Calculated properties

Calculations on monoclinic Bi2Mg3S2Cl8 in C2/m with PBE+D3(BJ) yield a formation energy of -1.3 eV per atom.